formula & symmetry & theory & ΔH_f [eV/atom] \\
\hline
Zn₂Cd₃O₅ & R-3m, #166 & MACE-MPA-0 (machine-learned potential) & -1.23 \\
ScLaO3 & R32 & PBEsol & -3.47 \\